| Compound | Space group | System | Method | Reflectance difference between polarizations at 1064 nm [points] |
|---|---|---|---|---|
| LaSrTe2 | R-3m, rhombohedral | wavelength: 1064, thickness: 10 | GGA-PBEsol | 16 |